According to PBEsol ΔSCF on r2SCAN+rVV10 geometries, a C atom (bonded to 2 C and S) of intact adsorbed PhSH on SiO₂ (amorphous, dried, strained and exposed Si, free OH: 1.4/nm²) (at a coverage of 0.69/nm²) (remark: its lab check passed, but had no case like this; one small patch, and a learned potential made the glass; the surface is metastable, as it has a lower form) has a binding energy Eb of the carbon 1s level with respect to the vacuum level of the surface without adsorbates (calibrated to one measured line) of 291.77 eV.